Simulation summary

formula  symmetry  case  theory  result
Pt4PdCu7  P-3m1  -  HSE  near-Fermi-level density of states (DOS, window half-width ≈ 0.4 eV) 0.287 states/eV per atom; shear modulus (VRH average) 70.68 GPa; Hill-averaged Young's modulus 187.6 GPa; c11 317.4 GPa; c12 117.5 GPa; c13 120.0 GPa
Ag5BiTe6  C2/m  neutral Te interstitial, 36-atom cell  HSE  near-Fermi-level density of states (DOS, window half-width ≈ 0.4 eV) 0.420 states/eV per atom
Co3Si  P63/mmc, hexagonal  -  DFT-LDA  near-Fermi-level density of states (DOS, window half-width ≈ 0.4 eV) 1.350 states/eV per atom
Zn3AuSr2  Imm2, orthorhombic  -  GGA-PBEsol  near-Fermi-level density of states (DOS, window half-width ≈ 0.4 eV) 0.612 states/eV per atom
PdMgSrGe2  I-4m2, tetragonal  Cd substitutional on Pd (Cd_Pd), 1/5 substitution  GGA-PBEsol  near-Fermi-level density of states (DOS, window half-width ≈ 0.4 eV) 0.285 states/eV per atom
CuSrGe  P-6m2, hexagonal  neutral Cu vacancy defect (Vac_Cu), 24-atom simulation cell  v2-sregTM  near-Fermi-level density of states (DOS, window half-width ≈ 0.4 eV) 0.575 states/eV per atom
Ca2MgRh3  P63/mmc  -  r²SCAN+rVV10  near-Fermi-level density of states (DOS, window half-width ≈ 0.4 eV) 0.779 states/eV per atom
Sn4Rh6La  P-6m2, hexagonal  Pt substitutional on Rh (Pt_Rh) (12-fold site), 1/18 substitution  optB88-vdW  near-Fermi-level density of states (DOS, window half-width ≈ 0.4 eV) 0.490 states/eV per atom
CoNi2Sn4  R-3m  -  HSE  near-Fermi-level density of states (DOS, window half-width ≈ 0.4 eV) 0.371 states/eV per atom
Hf2TaSe3Te3  Cm  neutral Ta-on-Hf antisite (next to 2 Se and 4 Te), 27-atom cell  rVV10  near-Fermi-level density of states (DOS, window half-width ≈ 0.4 eV) 0.441 states/eV per atom
MgSc3O  Pm-3m  -  vdW-DF-cx  near-Fermi-level density of states (DOS, window half-width ≈ 0.4 eV) 0.729 states/eV per atom
Zr2Te  C2/m  neutral Zr-on-Te antisite (site 2 of 2), 36-atom cell  GGA-PBEsol  near-Fermi-level density of states (DOS, window half-width ≈ 0.4 eV) 0.968 states/eV per atom